DFT results

Ta5V3W2Ru2 (I4mm)
functional: PET-OMat-S (machine-learned potential)
formation energy per atom: -0.18 eV/atom